Formula & Symmetry & System & Functional & Remark & Result \\
\hline
Sn2GeSi & R3m & - & GW (G0W0 from r2SCAN) & - & calculated smallest direct gap 0.590 eV \\
LiO8 & F222 & - & HSEsol & - & calculated band gap 0.0 eV \\
BiCa & P63/mmc & - & r2SCAN+SOC & - & density of states within about 0.2 eV of the Fermi level 0.322 states/eV per atom; mean Fermi velocity 7.619 10⁵ m/s \\
Co4NbTa3Ge4 & P-43m & +1% uniaxial strain along [110], other dimensions held & r²SCAN & - & lowest optical phonon at the zone centre (negative if imaginary) 118.7 cm⁻¹ \\
ScBr2I & P63/mmc & - & WC & - & density of states within about 0.2 eV of the Fermi level 0.767 states/eV per atom \\
V2NiCo3Si6 & Fmm2 & - & AM05 & - & density of states within about 0.4 eV of the Fermi level 0.359 states/eV per atom; energy of mixing from Co2VSi3 and Ni2VSi3 in the P-4m2 structure -27.20 meV/atom \\
AuLaO3 & P21/m & - & HSE & - & calculated band gap 3.3 eV \\
chalcopyrite ZnGeP2 & - & -0.5% biaxial strain in the (001) plane & r²SCAN & - & energy relative to the unstrained cell 0.441 meV/atom; mean in-plane stress, positive in tension -0.716 GPa \\
Ga3InP2As2 & R3m & +2.25% shear strain between [0001] and [1-100] & GFN1-xTB (tight binding) & without LO-TO splitting & top optical phonon 342 cm-1 \\
WTaNb4 & P2/m & - & GGA-PBEsol & - & volume 17 Å³/atom \\
NiMoO3 & R-3 & - & GGA-PBEsol & - & density of states within about 0.2 eV of the Fermi level 0.369 states/eV per atom; spin polarisation near the Fermi level 31.52 %; largest spin moment on one atom 1.087 μB \\
MoTa2B4 & Immm & - & r²SCAN & - & density 11.75 g/cm³; mean distance to the nearest neighbour 2.045 Å; lattice constant a 3.112 Å; lattice constant b 3.271 Å; lattice constant c 13.91 Å; mean distance from the Mo site to its 12 nearest neighbours 2.440 Å \\
ScIn3GaN5 & R3m & -2.25% biaxial strain in the (0001) plane, other dimensions held & r²SCAN & - & lowest optical phonon at the zone centre (negative if imaginary) 47.57 cm⁻¹ \\
Cu2MgSiTe3Se & Cm & - & r²SCAN & - & volume 26 Å³/atom \\
LiRbGeF6 & P312 & on the lattice of CsLiGeF6 & r²SCAN & - & mean distance to the nearest neighbour 1.964 Å; mean distance from the Rb site to its 6 nearest neighbours 2.946 Å \\
Pb3Mo2Sb & Fmm2 & - & GGA-PBEsol & - & volume 22 Å³/atom \\
GaB2N2P & I-4m2 & -1.2% biaxial strain in the (001) plane & PET-OMat-S (machine-learned potential) & - & energy relative to the unstrained cell 3.276 meV/atom; mean in-plane stress, positive in tension -4.550 GPa \\
Mo2RuNb2 & I4/mmm & - & HSE03 & - & density of states within about 0.2 eV of the Fermi level 0.560 states/eV per atom \\
Al2GaInP4 & Amm2 & - & r²SCAN & - & calculated band gap 1.7 eV \\
CuGeF6 & P-1 & -0.5% biaxial strain in the (001) plane & HSE & - & largest spin moment on one atom 0.869 μB \\
rocksalt PbS & - & +3% uniaxial strain along [110] & r2SCAN+rVV10 & - & energy relative to the unstrained cell 4.609 meV/atom; uniaxial stress, positive in tension 1.896 GPa \\
CuSrLiCl6 & P312 & - & PBEsol+DMFT & - & largest lasting moment of a d shell in the paramagnet 0.638 μB; largest instantaneous moment of a d shell 0.934 μB; mass enhancement of the quasiparticles 1.763 \\
Al4TaTi & Amm2 & - & r²SCAN & - & lattice constant a 3.981 Å; lattice constant b 3.912 Å; lattice constant c 12.16 Å; density 5.903 g/cm³; mean distance to the nearest neighbour 2.715 Å \\
CdGa2Te2Se2 & C2 & - & HSE & - & energy of formation -0.6 eV/atom \\